First-principles data

* SiH<sub>2</sub>I<sub>2</sub>(ads) on Si-terminated t-MoSi<sub>2</sub>(112) (Br precoverage = 6.5 nm⁻²), supercell area of 1.24 nm²: rev-vdW-DF2 (remark: this method missed its lab check on clean surfaces; the surface itself rearranges; the layer has a lower arrangement that the search missed) E<sub>ads</sub> (negative if bound) -0.47 eV, adsorption energy relative to that on the clean surface (positive = destabilized) 0.17 eV
* RhF6 adsorbed on Si-terminated MnP-type RhSi(011) (axes b < a < c) precovered with 7.6 CH3 per nm², supercell area of 1.58 nm²: r²SCAN+rVV10//rev-vdW-DF2 (remark: the same calculation in rev-vdW-DF2 missed its lab check on clean surfaces; the layer rearranges into a higher form than its reference, and a lower one may exist; the search may have missed a lower arrangement of the layer) E<sub>ads</sub> (negative if bound) -5.40 eV
* MoOCl<sub>4</sub> on Mo<sub>3</sub>Si(110) with Si termination and an Cl precoverage of 7.4 per nm², supercell area of 1.35 nm²: r²SCAN+rVV10//rev-vdW-DF2 (remark: the same calculation in rev-vdW-DF2 missed its lab check on clean surfaces; the layer rearranges into a higher form than its reference, and a lower one may exist) E<sub>ads</sub> (negative if bound) -1.39 eV
* Ru(EtCp)2 adsorbed on Al-terminated RuAl(100) precovered with 22.3 Ru per nm², supercell area of 1.61 nm²: RPBE//rev-vdW-DF2 (remark: the same calculation in rev-vdW-DF2 missed its lab check on clean surfaces; an adsorbate's ring lies on the surface, and has nearly left its metal; it may split as it lands; the search may have missed a lower arrangement of the layer) E<sub>ads</sub> (negative if bound) -2.03 eV
* SiCl<sub>3</sub>N(CH<sub>3</sub>)<sub>2</sub> on a NiSi(010) surface terminated by both Ni and Si atoms (indexed with b < a < c): rev-vdW-DF2 (remark: this method missed its lab check) E<sub>ads</sub> (negative if bound) -0.67 eV, formation energy relative to CH<sub>4</sub>(g), NH<sub>3</sub>(g), SiH<sub>4</sub>(g), HCl(g) and H<sub>2</sub>(g) -1.76 eV
* H<sub>2</sub>* on Al-terminated Al<sub>3</sub>Ti(110) precovered with 17.1 Al*/nm², supercell area of 1.4 nm²: RPBE//rev-vdW-DF2 (remark: the same calculation in rev-vdW-DF2 missed its lab check on clean surfaces) E<sub>ads</sub> (negative if bound) 0.01 eV, adsorption energy relative to that on the clean surface (positive = destabilized) 0.00 eV
* MoO<sub>2</sub>Cl<sub>2</sub>/H:4H-SiC(000-1), with each top-layer C bonded to a single H, molecularly adsorbed at 1.02 per nm²: r²SCAN+rVV10 in VASP (remark: not checked against measurements; the gap nearly closes, so it's sensitive to the cell and method) adsorption energy E<sub>ads</sub> (negative = exothermic) -0.39 eV
* MeOH adsorbed on hydroxylated α-Al2O3(0001), with 5.1 terminal OH and 5.1 bridging OH per nm², molecularly adsorbed at 0.73 per nm²: HSE06-D3//r²SCAN+rVV10 (remark: not checked against measurements; a bond of the surface opens) adsorption energy E<sub>ads</sub> (negative = exothermic) -0.99 eV
* O2 adsorbed on amorphous Si3N4 with 4.3 F and 4.3 NH per nm², coverage 0.86 per nm², intact: rev-vdW-DF2//r²SCAN+rVV10 (remark: not checked against measurements; one small patch, and a learned potential made the glass; the surface is metastable, as it has a lower form; at best metastable, as a reacted form is lower in r2SCAN+rVV10) adsorption energy E<sub>ads</sub> (negative = exothermic) -0.17 eV
* SiH3(NiPr2) adsorbed on bare rutile SnO2(110), coverage 0.78 per nm², intact: ωB97M-V//r²SCAN+rVV10 (remark: not checked against measurements; depends on the slab's thickness; at best metastable, as a reacted form is lower in r2SCAN+rVV10) adsorption energy E<sub>ads</sub> (negative = exothermic) -1.53 eV
* CH<sub>3</sub> adsorbate on the RhAl(110) slab with mixed Al–Rh termination and a pre-existing C adlayer of 8.9 atoms/nm², supercell area of 1.01 nm²: RPBE//rev-vdW-DF2 (remark: the same calculation in rev-vdW-DF2 missed its lab check on clean surfaces; the surface itself rearranges; the layer rearranges into a lower form than its reference; the layer has a lower arrangement that the search missed; may include a further rebuilding of the surface; the layer is metastable) E<sub>ads</sub> (negative if bound) -2.54 eV
* CH<sub>3</sub>NCCH<sub>2</sub> adsorbate on Ni<sub>2</sub>Al<sub>3</sub>(10-11), Al-terminated: rev-vdW-DF2 (remark: this method missed its lab check) E<sub>ads</sub> (negative if bound) -3.22 eV, formation energy (gas-phase references: CH<sub>4</sub>, NH<sub>3</sub>, H<sub>2</sub>) 1.89 eV
* pyridine adsorbed on bare tetragonal SrTiO3(001), TiO2-ended, molecularly adsorbed at 0.83 per nm²: rev-vdW-DF2//r²SCAN+rVV10 (remark: the real surface's reconstruction is left out) adsorption energy E<sub>ads</sub> (negative = exothermic) -1.26 eV
* B<sub>2</sub>H<sub>6</sub> adsorbate on a clean GaAs(110) substrate, molecularly adsorbed at 0.74 per nm²: HSE06-D3//r²SCAN+rVV10 (remark: the same calculation in r2SCAN+rVV10 missed its lab check) adsorption energy E<sub>ads</sub> (negative = exothermic) -0.42 eV
* CHF<sub>3</sub> on pristine cubic (bixbyite) Y<sub>2</sub>O<sub>3</sub>(111), molecularly adsorbed at 0.52 per nm²: RPBE-D3//r²SCAN+rVV10 (remark: not checked against measurements) adsorption energy E<sub>ads</sub> (negative = exothermic) -0.49 eV
* CH3CH2CH3 adsorbed on Al/Cu-terminated θ-CuAl2(101): rev-vdW-DF2 (remark: this method missed its lab check) E<sub>ads</sub> (negative if bound) -0.27 eV, formation energy referenced to gas-phase CH<sub>4</sub> and H<sub>2</sub> 1.06 eV
* SiH3(NMe2) adsorbed on bare monoclinic ZrO2(001), molecularly adsorbed at 0.93 per nm²: r²SCAN+rVV10 (remark: not checked against measurements; the surface is metastable, as it has a lower form; at best metastable, as a reacted form is lower in r2SCAN+rVV10) adsorption energy E<sub>ads</sub> (negative = exothermic) -2.14 eV
* SiH2(NHtBu)2 adsorbed on α-cristobalite SiO2(101) with 4.9 F per nm², molecularly adsorbed at 0.61 per nm²: ωB97M-V//r²SCAN+rVV10 (remark: not checked against measurements) adsorption energy E<sub>ads</sub> (negative = exothermic) -0.66 eV
* SiH2(NHtBu)2 adsorbed on W(110), with half a layer of O in threefold hollows (2×1), molecularly adsorbed at 0.59 per nm²: r²SCAN+rVV10 (remark: not checked against measurements; at best metastable, as a reacted form is lower in r2SCAN+rVV10) adsorption energy E<sub>ads</sub> (negative = exothermic) -1.47 eV
* atomic Cl coadsorbed with a pre-existing PF<sub>3</sub> adlayer (1.7 nm⁻²) on Si-terminated NiSi<sub>2</sub>(111), supercell area of 1.15 nm²: optB88-vdW//rev-vdW-DF2 (remark: the same calculation in rev-vdW-DF2 missed its lab check on clean surfaces; an adsorbed state may be short-lived) E<sub>ads</sub> (negative if bound) -3.67 eV, adsorption energy relative to that on the clean surface (positive = destabilized) -0.10 eV
* HCOOH adsorbed on Ir(111) precovered with 1.9 (MeCp) per nm², 1.61 nm² cell: r²SCAN+rVV10//rev-vdW-DF2 (remark: the same calculation in rev-vdW-DF2 missed its lab check on clean surfaces) E<sub>ads</sub> (negative if bound) -0.82 eV
* Sn(NMe2)4 adsorbed on bare Ni(111), molecularly adsorbed at 1.20 per nm²: vdW-DF2 (remark: the same calculation in r2SCAN+rVV10 missed its lab check) adsorption energy E<sub>ads</sub> (negative = exothermic) -2.13 eV
* Ru(CO)<sub>4</sub> adsorbed on Ru(0001) with a precoverage of 7.9 NH nm⁻², supercell area of 1.02 nm²: optB88-vdW//rev-vdW-DF2 (remark: the same calculation in rev-vdW-DF2 missed its lab check on clean surfaces; a ligand is bound by another atom than usual; the layer rearranges into a higher form than its reference, and a lower one may exist) E<sub>ads</sub> (negative if bound) -3.19 eV
* NbBr<sub>5</sub> on Si-terminated NbSi<sub>2</sub>(10-12) with 3.3 preadsorbed N(CH<sub>3</sub>)<sub>2</sub> per nm², supercell area of 1.53 nm²: rev-vdW-DF2 (remark: this method missed its lab check on clean surfaces; the layer rearranges into a higher form than its reference, and a lower one may exist; it may split as it lands; the search may have missed a lower arrangement of the layer) E<sub>ads</sub> (negative if bound) -1.50 eV